{"compound": "Mg2MnTe3", "space_group": "Cc", "system": "(33-1) surface plane, terminated by Mg2MnTe3 over Mg2MnTe3, from the bulk band edges", "method": "r²SCAN+rVV10", "ionization potential [eV]": 6.0}
{"compound": "BaLaCuS3", "space_group": "Pnma", "system": "(001) surface plane, terminated by Ba over S, from the bulk band edges", "method": "DFT-r2SCAN", "ionization potential [eV]": 2.8}
{"compound": "Mg2Ge3O8", "space_group": "C2/m", "system": "(110) surface plane, terminated by O over O and Mg, from the bulk band edges", "method": "DFT-r2SCAN", "ionization potential [eV]": 8.0}
{"compound": "alpha-BaZn2As2", "system": "(001) surface plane, terminated by As over Zn, from the bulk band edges", "method": "DFT-r2SCAN", "ionization potential [eV]": 4.4}
{"compound": "chalcopyrite silver aluminum diselenide", "space_group": "I-42d", "system": "(102) surface plane, terminated by Se over Ag2Al2Se2, from the bulk band edges", "method": "DFT-HSE06", "ionization potential [eV]": 6.4}
{"compound": "CsCl-type barium monotelluride", "system": "(321) surface plane, terminated by BaTe over BaTe, from the bulk band edges", "method": "DFT-HSE06", "ionization potential [eV]": 4.1, "lab value": "BaTe (cubic, Fm-3m): ionisation energy 4.8 eV (298 K, photoelectric threshold)"}
{"compound": "Ba2BiSbO6", "space_group": "R-3", "system": "(10-11) surface plane, terminated by a half layer of Bi over O, from the bulk band edges", "method": "DFT-HSE06", "ionization potential [eV]": 3.8}
{"compound": "CaLa2B10O19 (lanthanum calcium borate)", "space_group": "C2", "system": "(001) surface plane, terminated by a half layer of O over O and LaBO2, from the bulk band edges", "method": "DFT-r2SCAN", "ionization potential [eV]": 6.9}
{"compound": "Y2VO4(PO4)", "space_group": "I-4m2", "system": "(310) surface plane, terminated by O over O, YVO (out of YVO2) and O, from the bulk band edges", "method": "DFT-HSE06", "ionization potential [eV]": 8.8}
{"compound": "Rb4CaBr6", "space_group": "R-3c", "system": "(10-11) surface, ending in Rb over Br, from the bulk band edges", "method": "DFT-HSE06", "ionization potential [eV]": 6.8}
{"compound": "BaPd2Se4", "space_group": "P2_1/m", "system": "(201) surface plane, terminated by Se (out of BaPdSe) over 3 Se, BaPd (out of BaPdSe) and 2 Pd, from the bulk band edges", "method": "DFT-HSE06", "ionization potential [eV]": 5.3}
{"compound": "tavorite vanadium fluorophosphate", "system": "(110) surface plane, terminated by a half layer of V over O, from the bulk band edges", "method": "DFT-HSE06", "ionization potential [eV]": 9.8}